Simulation summary

D1a Ni<sub>4</sub>W, +2.4% uniaxial deformation along [110], cell otherwise fixed
functional: LDA
electronic density of states near the Fermi level (within about 0.2 eV): 0.935 states/eV per atom

InAlSb2 in P3m1
functional: PBEsol
electron effective mass: 0.04 m₀

Hg<sub>2</sub>Cd<sub>2</sub>S<sub>3</sub>Se in Pm, under biaxial strain of -2.25% in the (010) plane
functional: Stillinger-Weber (force field)
volume: 25.0 Å3/atom

stannous sulfide in P2<sub>1</sub>/m, under biaxial strain of +1% in the (001) plane
functional: r2SCAN+rVV10
electron effective mass: 0.22 m₀
expt.: unstrained SnS (Pnma): electron mass 0.45 m_e (density-of-states, approximate)

AlCuF<sub>4</sub> in P-43m, at 4 GPa
functional: r2SCAN
remark: doubtful
directional harmonic mean hole mass ⟨1/m<sub>h</sub>*⟩⁻¹: 9.238 m₀

VSeS in Pm, ISPIN = 1
functional: v2-sregTM
calculated band gap E<sub>g</sub>: 0.00 eV

CuOI in Pna2<sub>1</sub>
functional: HSE06+D3(BJ)
calculated band gap E<sub>g</sub>: 0.28 eV

RhIrMoCo in Pmmm
functional: HSE06
bulk modulus B: 326 GPa